Calculated properties

Ti5ZnGa2 in I4/mmm, (100) surface, 9.9 Å film by HISS -> density of electronic states g(E) within roughly 0.2 eV on either side of the Fermi level 0.562 states/eV per atom
hexagonal RhCo3 intermetallic in P63/mmc, hexagonal by HSE03 (remark: doubtful: the cells may be in different spin or electronic states, so their differences needn't come from the stated change) -> density of electronic states g(E) within roughly 0.2 eV on either side of the Fermi level 0.577 states/eV per atom, spin polarization around the Fermi energy -58.89 %, largest on-site spin moment 2.147 μB
tetragonal Y3Rh2In intermetallic in P4/mmm, tetragonal, (110) face, thickness t = 4.8 Å by r2SCAN (remark: doubtful) -> density of electronic states g(E) within roughly 0.2 eV on either side of the Fermi level 0.599 states/eV per atom
orthorhombic LaYCo2 intermetallic in Amm2, orthorhombic, (010) face, thickness t = 4.0 Å by PBEsol+SOC (remark: doubtful) -> density of electronic states g(E) within roughly 0.2 eV on either side of the Fermi level 1.176 states/eV per atom
4Hb-TaS2 in P63/mmc, sheet, 2 layers by rMS-RPBEl -> density of electronic states g(E) within roughly 0.2 eV on either side of the Fermi level 0.592 states/eV per atom
orthorhombic RuCo4Ni intermetallic in Amm2, orthorhombic, (010) face, thickness t = 7.5 Å by HSE06 -> density of electronic states g(E) within roughly 0.2 eV on either side of the Fermi level 0.283 states/eV per atom, spin polarization around the Fermi energy -28.76 %, largest on-site spin moment 2.231 μB
iron monostannide (FeSn), film, in (10-11) orientation,, thickness ~8 Å, Pb replacing the outermost Sn atoms by r2SCAN -> density of electronic states g(E) within roughly 0.2 eV on either side of the Fermi level 0.460 states/eV per atom, spin polarization around the Fermi energy -29.73 %, largest on-site spin moment 2.939 μB
hexagonal RuCoNi2 intermetallic in P-6m2, hexagonal, (11-20) face, thickness t = 6.4 Å by PBEsol -> density of electronic states g(E) within roughly 0.2 eV on either side of the Fermi level 1.519 states/eV per atom, spin polarization around the Fermi energy -43.27 %, largest on-site spin moment 1.916 μB
tetragonal Hf2NbAg intermetallic in P4/mmm, tetragonal by HISS -> density of electronic states g(E) within roughly 0.2 eV on either side of the Fermi level 0.773 states/eV per atom, mean Fermi speed 4.768 10⁵ m/s
ScVB4 in P6/mmm, (11-20) surface, 4.5 Å film by HSE12 -> density of electronic states g(E) within roughly 0.2 eV on either side of the Fermi level 0.272 states/eV per atom
inverse Heusler Fe2CoSi in F-43m, (110) surface, 5.9 Å film by r2SCAN+rVV10 -> density of electronic states g(E) within roughly 0.2 eV on either side of the Fermi level 0.604 states/eV per atom, spin polarization around the Fermi energy -40.51 %, largest on-site spin moment 2.990 μB
Zr2AgAl in I4/mmm, (100) surface, 4.3 Å film by PBEsol -> density of electronic states g(E) within roughly 0.2 eV on either side of the Fermi level 1.741 states/eV per atom
tetragonal TaMo8 intermetallic in I4/mmm, tetragonal, (110) face, thickness t = 13.3 Å by TM -> density of electronic states g(E) within roughly 0.2 eV on either side of the Fermi level 0.755 states/eV per atom
orthorhombic BaPd2Ga intermetallic in Pmmn, orthorhombic, (010) face, thickness t = 13.9 Å by HSE06 -> density of electronic states g(E) within roughly 0.2 eV on either side of the Fermi level 0.391 states/eV per atom
hexagonal Au3Ag2Sn3 intermetallic in P63/mcm, hexagonal, (10-11) face, thickness t = 11.2 Å by HSE06 -> density of electronic states g(E) within roughly 0.2 eV on either side of the Fermi level 0.272 states/eV per atom
orthorhombic Ir2Rh intermetallic in Immm, orthorhombic by PBEsol -> density of electronic states g(E) within roughly 0.2 eV on either side of the Fermi level 0.963 states/eV per atom, mean Fermi speed 5.644 10⁵ m/s
TiCrN in P4/nmm by r2SCAN -> density of electronic states g(E) within roughly 0.2 eV on either side of the Fermi level 0.587 states/eV per atom
orthorhombic MoPt6Ni5 intermetallic in Immm, orthorhombic, (001) face, thickness t = 17.1 Å by r2SCAN -> density of electronic states g(E) within roughly 0.2 eV on either side of the Fermi level 0.896 states/eV per atom, spin polarization around the Fermi energy -49.60 %, largest on-site spin moment 0.889 μB
Ti2Mn3Si in P63/mmc, (10-10) surface, 4.1 Å film by PBEsol -> density of electronic states g(E) within roughly 0.2 eV on either side of the Fermi level 1.339 states/eV per atom, spin polarization around the Fermi energy -16.89 %, largest on-site spin moment 3.173 μB
Ca2ZnGa6 in C2/m, (110) surface, 20.1 Å film by HISS -> density of electronic states g(E) within roughly 0.2 eV on either side of the Fermi level 0.271 states/eV per atom
tetragonal La6ZnIn intermetallic in I4/mmm, tetragonal, (100) face, thickness t = 13.2 Å by LDA -> density of electronic states g(E) within roughly 0.2 eV on either side of the Fermi level 1.197 states/eV per atom
tetragonal YbCu2Si2 (ytterbium copper silicide) in I4/mmm, tetragonal by r2SCAN (remark: doubtful) -> density of electronic states g(E) within roughly 0.2 eV on either side of the Fermi level 1.114 states/eV per atom
trinickel phosphide (Ni3P), film, in (001) orientation,, thickness ~10 Å, Pt replacing the outermost Ni atoms by TM -> density of electronic states g(E) within roughly 0.2 eV on either side of the Fermi level 0.491 states/eV per atom
tetragonal Ti4N5 (titanium nitride) in I4/m, tetragonal by PBEsol -> density of electronic states g(E) within roughly 0.2 eV on either side of the Fermi level 0.221 states/eV per atom